Computed values

Formula; Symmetry; Case; Theory; Calculated bandgap [eV]
intermetallic Sr₂BaAl; P4mm; constrained to the Sr₂CaAl lattice; HSE06; 0.00